{"compound": "CaThF6", "space_group": "Cmme", "method": "DFT (r2SCAN)", "density [g cm⁻³]": 5.27, "decomposition energy (negative if stable) [meV per atom]": 52, "energy of cohesion [eV/atom]": 5.98}